We ran TASK on r2SCAN geometries on Fd-3m Si_(1−x)Mg_x with x = 0.781% (3.9×10²⁰ substitutional Mg atoms per cm³) (neutral dopants on a regular lattice, r2SCAN cell of the dopant-free crystal, SOC off) (remark: not checked against measurements; its carriers are neither clearly free nor bound; the valence band edge is ill-defined) and found that its computed VBM-referenced mean energy of the in-gap impurity band (IB) for minority spin is 0.32 eV, its computed minimum energy E<sub>min</sub> of the impurity-derived minority-spin gap states (vs. VBM) is 0.20 eV, its computed energy from the top of the valence band to the top of the minority-spin impurity band within the bandgap is 0.45 eV, its percentage occupancy of the spin-down (minority) impurity band in the gap is 6 %, its Mg character of the minority-spin in-gap impurity band is 5 % and its weight on the first coordination shell of Mg of the minority-spin impurity band (IB) within the bandgap is 35 %.